Calculated properties

HISS + transition-state theory with a kT/h prefactor run on an O vacancy near the interface of SiO2 on Si0.75Ge0.25(001) strained to Si, 0.9 Å into the Si0.75Ge0.25 from interface 1, total charge 0, reaction: Si-Si + H2O → Si-OH + H-Si (remark: one path at one site in one model; the bonds that change differ from those named; the reactants have a lower arrangement; not checked against measurements) finished: decadic logarithm of the forward rate constant in 1/s, corrected for zero-point energy, at 125 °C = 9.8, decadic logarithm of the forward rate constant in 1/s, corrected for zero-point energy, at 400 °C = 11.3
HISS + transition-state theory with a kT/h prefactor run on a Si dangling bond (backed by two Si and one Ge) near the interface of HfO2/SiO2 on Si0.75Ge0.25(001) strained to Si, 0.4 Å into the Si0.75Ge0.25 from interface 1, the upper (001) face of Si0.75Ge0.25 against SiO2, total charge -1, reaction: Si-H + H in a bond of the channel → bare Si + H2 (remark: one path at one site in one model; the bonds that change differ from those named; the same calculation in HSE06 missed its lab check) finished: decadic logarithm of the forward rate constant in 1/s, corrected for zero-point energy, at 125 °C = -1.5, decadic logarithm of the forward rate constant in 1/s, corrected for zero-point energy, at 400 °C = 4.6, log10 of the reverse-reaction rate per second with zero-point vibrational energy correction, 125 °C = -4.2, log10 of the reverse-reaction rate per second with zero-point vibrational energy correction, 400 °C = 3.0